Computed values

[optB88-vdW] tetradymite-type Bi2Se2Te, P_Se defect, 1 out of 14 (remark: doubtful): net spin magnetization integrated over the cell = 0.226 μB, largest local magnetic moment (spin contribution) = 0.031 μB
[HSE06] InGa5PAs5 [P2], Be substituting for Ga (site 2 of 3), 1 in 10 (remark: doubtful: it includes the strain energy of another functional's geometry): substitutional energy = 1.07 eV
[SG4] Ba2Cu2O3 [C2/m]: Voigt–Reuss–Hill shear modulus = 17.52 GPa, E_VRH = 46.94 GPa, Voigt-Reuss-Hill Poisson ratio ν_VRH = 0.339, polycrystalline longitudinal sound velocity = 3.723 km s⁻¹, speed of sound (shear waves, polycrystal) = 1.836 km s⁻¹
[MS-B86bl] Mg4Zn3 [P6/mmm, hexagonal], In_Mg defect (14-fold site), 1 out of 24 (remark: doubtful: it includes the strain energy of another functional's geometry): substitutional energy = 0.12 eV
[vdW-DF-cx] CdZnS2 [I-42d, tetragonal]: formation enthalpy = -0.76 eV atom⁻¹
[PBEsol] Sr3Mg3Ga8 [C2/m], neutral Sr vacancy (site 1 of 2), 28-atom cell, from the pure elements: defect formation enthalpy ΔH_f = 2.82 eV
[Stillinger-Weber (force field)] Zn4STe2Se [Pm, monoclinic]: V/N = 24.9 Å3/atom
[r²SCAN+SOC] Ag2GeTe3 [Imm2, orthorhombic], (010) surface plane, 13.1 Å thick film: work function Φ = 4.92 eV
[r2SCAN] MnSn4Te5 [I4, tetragonal], neutral Cu_i defect, 30-atom supercell, elemental reference states (remark: not the ground state; doubtful: it includes the strain energy of another functional's geometry): defect formation enthalpy ΔH_f = 1.51 eV
[PBEsol] Cu3VSeS3 [R3m]: formation enthalpy = -0.60 eV atom⁻¹
[LDA] Mg3Si2 [P43212, tetragonal]: density of states within about 0.4 eV of the Fermi energy = 0.325 states/eV per atom
[HSE06] pseudobrookite Sc2TiO5, (001) surface plane, 5.0 Å thick film: mean nearest-neighbor separation = 1.909 angstrom, film thickness t from the outermost nuclear positions = 3.445 angstrom, closest atom–atom distance = 1.781 angstrom
[PBEsol] MgCd3S2Se2 [R3m, rhombohedral], (11-20) surface plane, 4.2 Å thick film: surface energy per unit area = 0.35 J m⁻²
[HSE12s] TiNb4Ge3 [I4/mcm, tetragonal], (101) surface plane, 11.2 Å thick film (remark: doubtful: it includes the strain energy of another functional's geometry): surface energy per unit area = 2.02 J m⁻²
[PET-OMAD-S (machine-learned potential)] Ti4AuIn3 [P4/mmm, tetragonal], (110) surface plane, 4.2 Å thick film: surface energy per unit area = 1.41 J m⁻²
[r2SCAN] Ba4Cu4P2SbAs [Imm2, orthorhombic]: density of states within about 0.4 eV of the Fermi energy = 0.204 states/eV per atom
[MS0] AcAuAsH [P3m1, trigonal], Ni_Au defect, 1 out of 8 (remark: doubtful: it includes the strain energy of another functional's geometry): substitutional energy = -0.31 eV
[PBEsol+DMFT] gamma-Nb4N3 [I4/mmm], Co substituting for Nb (4-fold site), 12.5% Co: largest paramagnetic-state d-shell local moment at long times = 1.122 μB, largest equal-time local magnetic moment of any d shell = 1.631 μB
[PBEsol] BaPt3 [R-3m, rhombohedral] (remark: doubtful): mean Fermi velocity ⟨v_F⟩ = 5.606 10⁵ m/s
[HSE06] Cd2GeAs4 [Pnma, orthorhombic], Ta_Cd defect, 1 out of 8: computed E_LUMO − E_HOMO = 0.000 eV
[LDA] InGa3Se4 [Pmm2, orthorhombic], I_Se defect (site 2 of 4), 1 out of 16: computed largest gap near E_F = 0.488 eV, computed E_LUMO − E_HOMO = 0.000 eV
[HSE06] RhCoNiAl3 [P3m1, trigonal], (11-20) surface plane, 8.2 Å thick film (remark: doubtful): work function Φ = 4.81 eV
[PBEsol] HfNb3Rh12 [Im-3m, cubic]: formation enthalpy = -0.61 eV atom⁻¹
[PBEsol] MgZn6S3Te4 [Cm, monoclinic], As_Te defect (site 3 of 4), 1 out of 12 (remark: doubtful): substitutional energy = 1.06 eV